Computed values

According to r2SCAN ΔSCF on r2SCAN+rVV10 geometries, a C atom (bonded to 3 H and Si; one of 3 alike) of intact adsorbed SiMe3Cl on monoclinic HfO2(-111) hydroxylated to 2.3 bridged and 2.3 terminal OH groups/nm² (surface concentration Γ = 0.76 nm⁻²) (remark: its lab check passed, but had no case like this; at best metastable, as a reacted form is lower) has a core-level C 1s binding energy (from the vacuum level of the adsorbate-free surface, calibrated to one measured line) of 289.53 eV.
At the PBEsol (partly with r2SCAN force constants) + T-matrix and Boltzmann transport level, the F interstitial (F_{i}) in indium(III) arsenide (charge state -1, free-carrier scattering neglected, defect concentration 1 × 10²⁰ cm⁻³) (remark: the same calculation in r2SCAN missed its lab check on dopants that give free carriers; the defect's scattering is probably a little low; the host's gap nearly or wholly closes in this functional) shows a lattice thermal conductivity at 300 K (with only the defect's force-constant change, as if it had no mass) of 15.1 W/(m K).
According to harmonic transition-state theory on rev-vdW-DF2, the reaction acac* → CH3C(CH)O* + CH3CO* on Ru(10-15) (acac: acetylacetonate) (remark: this method missed its lab check on barriers) has a log10 of the forward rate constant in s⁻¹ (200 °C) of 6.5, a log10 of the forward rate constant in s⁻¹ (300 °C) of 7.7, a log10 of the forward rate constant in s⁻¹ (400 °C) of 8.6 and a log10 of the backward rate constant in s⁻¹ (300 °C, per site at unit coverages) of 7.4.
At the RPBE//rev-vdW-DF2 level, F–P bond cleavage in adsorbed PF on Rh(111), leaving F* and P* shows an activation barrier from the adsorbed reactant of 1.08 eV.
According to transition-state theory on rev-vdW-DF2//r2SCAN+rVV10, the reaction H(g) + NH2* → NH* + H2(g) (abstraction by a radical) at a surface Si atom on otherwise H-covered 4H-SiC(11-20) (a neighbouring C bears H, 1.07 nm² cell) (remark: r2SCAN+rVV10 missed its lab check on barriers) has a log10 of the rate of crossing the barrier in s⁻¹ (from the gas at 1 Torr, per free site, 1100 °C) of 4.4, a log10 of the rate of crossing the barrier in s⁻¹ (from the gas at 1 Torr, per free site, 1350 °C) of 4.5 and a log10 of the rate of crossing the barrier in s⁻¹ (from the gas at 1 Torr, per free site, 1600 °C) of 4.6.
At the DD-RSH-CAM level, an As-for-O substitution (As_{O}) in zirconium orthosilicate in I41/amd, #141 (remark: this method missed its lab check on levels) shows a zero phonon line (hole capture at charge -1) of 5.21 eV, a relaxation energy (hole capture at charge -1) of 0.96 eV, a mean phonon energy (hole capture at charge -1) of 73 meV, a lower bound on the Huang Rhys factor (hole capture at charge -1) of 13.2, a classical barrier to nonradiative capture (hole capture at charge -1) of 4.69 eV and an emission peak if radiative (hole capture at charge -1) of 4.25 eV.
At the r2SCAN+rVV10//rev-vdW-DF2 level, the reaction CH4* → CH3* + H* on Ni/Si-terminated NiSi(010) (axes b < a < c) (remark: not checked against measurements) shows a reaction energy (each species adsorbed separately) of -0.83 eV.
At the transition-state theory on optB88-vdW//r2SCAN+rVV10 level, the reaction SiMe3(NEt2) → C7H18NSi* + H* (by C-H scission, on the surface's metal atoms; SiMe3(NEt2) = (diethylamino)trimethylsilane) on clean TiN(100) (supercell area 1.16 nm², p_gas = 10 Pa) (remark: r2SCAN+rVV10 missed its lab check on sticking probabilities; with estimated vibrations) shows a Arrhenius activation energy of the reaction from the adsorbed state (250 °C) of 1.64 eV, a log10 of the rate constant of the reaction from the adsorbed state in s⁻¹ (250 °C) of -2.0, a log10 of the reverse rate constant in s⁻¹ (250 °C) of 4.4 and a log10 of the reaction probability per collision (250 °C) of -12.7.
At the HSE06-D3(BJ)//r2SCAN+rVV10 level, the reaction H2(g) + Cl* → H* + HCl(g) (exchange with a surface group; the two bonds swap partners) at a surface Si atom on Cl-covered Si(110) (A = 1.25 nm² per surface cell) (remark: not checked against measurements; a higher saddle may lie on the way; includes the strain of a crowded layer) shows an activation barrier (from the adsorbed state) of 1.96 eV, a transition-state energy (relative to the separated reactants) of 1.91 eV and a reverse barrier (from the adsorbed products) of 1.83 eV.
At the PBEsol + Boltzmann transport with a constant mean free path level, Ir4LaB4 in P42/n, #86 (structure optimized with r2SCAN) (remark: the same calculation in r2SCAN missed its lab check; so anisotropic that a polycrystal's value can lie far from the mean) shows an apparent carrier density from the size of the mean Hall coefficient at 295 K of 0.702 ×10²² cm⁻³ and a Hall mobility at 295 K per nm of mean free path of 3.05 cm²/(V s).
At the r2SCAN+rVV10 level, one NH3 molecule in SiO2 (amorphous, low density) (at the transition state in the bottleneck of one simulation cell, within a ring of 9 Si and 9 O, centered 2.58 Å from the nearest atom of the unperturbed glass, shortest contact H···O 2.24 Å) (remark: the glass is a bond-switching model) shows a harmonic wavenumber of the guest with the glass held still (7th highest mode) of 330 cm-1, a harmonic wavenumber of the guest with the glass held still (8th highest mode) of 260 cm-1, a harmonic wavenumber of the guest with the glass held still (9th highest mode) of 230 cm-1 and a harmonic wavenumber of the guest with the glass held still (10th highest mode) of 130 cm-1.
At the PBEsol level, the Cu–vacancy pair (Cu_{W}–V_{W}) in tungsten (at the energy minimum of the migration path) (remark: this method missed its lab check) shows a lowest principal value of the elastic dipole (positive if it expands the crystal) of -18.2 eV, a middle principal value of the elastic dipole (positive if it expands the crystal) of -16.7 eV and a highest principal value of the elastic dipole (positive if it expands the crystal) of -16.7 eV.
At the transition-state theory on HSE06-D3(BJ)//r2SCAN+rVV10 level, the reaction Al (adatom) + In (top layer) → Al (top layer) + In (adatom) (an adatom's exchange into the top layer) on clean (110) surface of InP (A = 1.47 nm² per surface cell) (remark: not checked against measurements) shows a log10 of the rate constant of crossing the barrier in s⁻¹ (400 °C) of 6.7, a log10 of the rate constant of crossing the barrier in s⁻¹ (550 °C) of 7.9 and a log10 of the rate constant of crossing the barrier in s⁻¹ (700 °C) of 8.6.
According to ωB97M-V/SMD//B3LYP-D4 with 12 explicit outer waters, H⁺ dissociation from aqueous [MoO2F3(H2O)]⁻ to form [MoO2F3(OH)]²⁻ (remark: this method missed its lab check; the method's mean absolute error on like measurements is 1.6 log units) has a pKa at 25 °C of 6.7 and a standard Gibbs energy of reaction at 25 °C of 38.5 kJ/mol.
According to PBEsol, the band of the bend of OH bonded to Ga (6 modes per cell) on (OH + H)/GaAs(110) at full coverage (one OH atop each surface Ga, one H atop each surface As) (in-plane cell area of 1.4 nm²) has a harmonic wavenumber (intensity-weighted mean) of 846 cm-1.
At the r2SCAN level, Li on Zn's site next to Li on Zn's site in InGaZnO4 in P2/m (with its cations ordered, in its lowest form at each charge) (remark: not checked against measurements) shows a relaxation volume (charge -1, Fermi level at the valence band top) of -4.7 Å³ and a relaxation volume (charge -1, Fermi level at the conduction band bottom) of -7.9 Å³.
According to ωB97M-V//ωB97X-D3(BJ), the gas-phase dissociation GaCl3(thf)⁻ (in loosely held pieces) → GaCl2(thf) + Cl⁻ (thf: tetrahydrofuran) (remark: not checked against measurements) has a dissociation energy at 0 K of 1.94 eV.
According to transition-state theory with Eckart tunneling on PBE0-D3(BJ)//ωB97X-D3(BJ), the gas-phase reaction CoCp(CO)2 + Si(NH2)4 → Co(NHSi(NH2)3)(CO)2 + CpH (second reactant: a molecular model of an amino group; surface modeled: silicon nitride) (remark: not checked against measurements; another of the model's groups binds in the highest saddle, which may lie too low; needs a change of spin, so may be far slower) has a log10 of the rate constant in cm³ molecule⁻¹ s⁻¹ (100 °C, triplet path, high-pressure limit) of -30.3, a log10 of the rate constant in cm³ molecule⁻¹ s⁻¹ (200 °C, triplet path, high-pressure limit) of -26.9, a log10 of the rate constant in cm³ molecule⁻¹ s⁻¹ (300 °C, triplet path, high-pressure limit) of -24.6 and a log10 of the rate constant in cm³ molecule⁻¹ s⁻¹ (400 °C, triplet path, high-pressure limit) of -23.0.
At the PBEsol level, a Si-for-Ru substitution (Si_{Ru}) in B2 ruthenium aluminide (remark: not checked against measurements) shows a change in formation energy at a hydrostatic volume change of -1.5% of 27 meV, a change in formation energy at a hydrostatic volume change of +1.5% of -30 meV, a change in formation energy at -2% biaxial strain in the (001) plane of -14 meV, a change in formation energy at +2% biaxial strain in the (001) plane of -88 meV, a change in formation energy at -1% strain under uniaxial stress along [100] of 1 meV and a change in formation energy at +1% strain under uniaxial stress along [100] of -12 meV.
At the PBEsol (partly with r2SCAN force constants) + T-matrix and Boltzmann transport level, a W-for-B substitution (W_{B}) in zinc-blende boron nitride (neutral charge state, 1 unpaired electron, defect concentration 1 × 10²⁰ cm⁻³) (remark: the same calculation in r2SCAN missed its lab check; leaves out scattering by the defect's spin or reorientation; from a small supercell, whose images affect the defect strongly; the force constants are rough; sensitive to a small gap between the defect's levels) shows a lattice thermal conductivity at 200 K of 285 W/(m K), a lattice thermal conductivity at 400 K of 255 W/(m K) and a lattice thermal conductivity at 600 K of 228 W/(m K).
At the r2SCAN+rVV10 level, wurtzite GaN with 4.17% Be and 4.17% Sn on the cation sublattice (zero stress, one Ga44Be2Sn2N48 special quasirandom structure (SQS)) shows a volume per cation site of 22.59 Å³, a c/a ratio of 1.628 and a mean internal parameter u of 0.3768.
At the r2SCAN + a wind-force scattering model level, the migration of a lattice Al atom into a neighboring V_Al site in AlRe2 in I4/mmm, #139 (d = 2.98 Å, Δ(x, y, z) = (-1, 0, 0) in fractional coordinates) (remark: this method missed its lab check; the calculated sign isn't robust; its sign is often wrong in transition metals) shows an electron-wind coefficient K, the wind's effective charge times the resistivity (negative if pushed along the electron flow) (current along the jump) of 18 μΩ cm.
At the B2GP-PLYP-D3(BJ)//ωB97X-D3(BJ) level, InCl2⁺ formation from gas-phase InCl2I (e⁻ + InCl2I → InCl2⁺ + I + 2e⁻) (remark: not checked against measurements) shows a thermochemical threshold energy at 0 K of 10.77 eV.
At the transition-state theory on r2SCAN+rVV10 level, bis(dimethylamino)dimethylsilane adsorbed on bare Cu(111) (0.88 nm² cell) shows a Arrhenius activation energy of molecular desorption (250 °C) of 1.07 eV, a log10 of the prefactor of molecular desorption in s⁻¹ (250 °C) of 19.7, a log10 of the rate constant of molecular desorption in s⁻¹ (150 °C) of 6.9, a log10 of the rate constant of molecular desorption in s⁻¹ (250 °C) of 9.4, a log10 of the rate constant of molecular desorption in s⁻¹ (350 °C) of 11.0 and a log10 of the rate constant of molecular desorption in s⁻¹ (450 °C) of 12.2.
At the (RPA+rSE)@PBEsol//r2SCAN+rVV10 level, the reaction HCl(g) → HCl(surface, split or whole) on (111) surface of cubic bixbyite Y2O3, initially clean, following adsorption of 6.2 HCl nm⁻² (surface area of 1.94 nm² per cell) (remark: not checked against measurements; a rebuilt layer, which a real surface needn't reach; rSE may overbind here) shows a mean reaction energy (from zero up to this coverage) of -2.03 eV.
According to scalar-relativistic r2SCAN, an isolated Ar⁰–Zn⁰ atom pair (spin treatment: unrestricted, state: lowest found) has a net number of unpaired spins (1.1 Å apart) of 0.00, a net number of unpaired spins (1.2 Å apart) of 0.00, a net number of unpaired spins (1.3 Å apart) of 0.00, a net number of unpaired spins (1.4 Å apart) of 0.00, a net number of unpaired spins (1.5 Å apart) of 0.00 and a net number of unpaired spins (1.6 Å apart) of 0.00.
According to transition-state theory on ωB97M-V//r2SCAN+rVV10, the reaction [C2H5O]* + HfCl4 → Cl* + [C2H5O]HfCl3 at a full inhibitor layer of ethanol (bound by EtOH + OH* → C2H5O* + H2O; 4.1 per nm²), less one molecule per cell, on amorphous TiO2 with 4.1 OH per nm² (1.46 nm² cell, gas at 10 Pa) (remark: not checked against measurements; a higher saddle may lie on the way; in the adsorbed product the ligand only bridges to the surface; no saddle was found; one patch of a glass that a learned potential made; the product can fall back, so it assumes a further step that takes 1 s; the products lie above the transition state; with estimated vibrations) has a log10 of the net rate per site in s⁻¹, ignoring competing reactions (150 °C) of -2.7, a log10 of the net rate per site in s⁻¹, ignoring competing reactions (250 °C) of -0.7 and a log10 of the net rate per site in s⁻¹, ignoring competing reactions (350 °C) of 2.5.
At the r2SCAN+rVV10 level, Pca2₁ Hf0.5Zr0.5O2 with 6.25% Ti on the cation sites ((111) film, biaxial strain ε = -3%, one quasi-random cation arrangement in a Hf15Zr15Ti2O64 cell) shows an effective coordination number of O of 3.4 and a mean bond length of O of 2.105 Å.
At the B3LYP-D4/C-PCM level, the first transition state in the aqueous cleavage of the Si-O bond of Si(OH)2-O in the ring Si(OH)2O(SiH2O)2 (a cluster model of strained SiO2) by acid hydrolysis with H3O⁺ (3 further explicit waters, etchant at 1 mol/L, associative path; at this point: Si-O forms) shows a Si-O distance (bond to the leaving group) of 1.639 Å, a magnitude of the imaginary frequency of 120 cm-1, a Si-O distance (forming bond) of 2.320 Å and an angle between the forming bond and the bond to the leaving group of 78 degrees.
According to HSEsol, a Li-for-Mg substitution (Li_{Mg}) in magnesia (most stable configuration of each charge state) (remark: one charge would lose its carrier to a band; not checked against measurements) has a transition level above valence band (+1/0) of 0.00 eV, a pressure coefficient of the transition level's height above the valence band (+1/0) of -7 meV/GPa and a pressure coefficient of the transition level's depth below the conduction band (+1/0) of 71 meV/GPa.
According to transition-state theory on optB88-vdW//r2SCAN+rVV10, the reaction MoCl5 → MoCl4* + Cl* at a full inhibitor layer of 3-hexyne (bound by hexyne → C6H9* + ½ H2; 3.4 per nm²) on bare Co(0001) slab (supercell area 1.47 nm², p_gas = 10 Pa) (remark: not checked against measurements; a product has no bond to the surface, and might desorb; each molecule is taken to wait as the bound ion; from a constrained structure, not a true saddle; the adsorbed precursor is ionized, so this holds only at about one per cell; the product can fall back, so it assumes a further step that takes 1 s; with estimated vibrations) has a log10 of the net rate per site in s⁻¹, ignoring competing reactions (250 °C) of -0.9, a log10 of the net rate per site in s⁻¹, ignoring competing reactions (400 °C) of -2.6 and a log10 of the net rate per site in s⁻¹, ignoring competing reactions (550 °C) of -4.7.
According to r2SCAN, a metal with a share of the trapped electrons at an O vacancy holding one H (charge -1; with two electrons trapped on metals) in amorphous In-Ga-Zn oxide (In:Ga:Zn = 4:2:3) (remark: such values missed their lab check, which had only other elements; a learned potential made the glass; most sites may ionize in a larger cell; some sites include a lasting rearrangement of the glass; most sites are probably less stable than at charge +1) has a size of the quadrupole coupling C_Q of ¹¹⁵In (mean over the 7 sites where it's bonded to 4 O) of 234 MHz.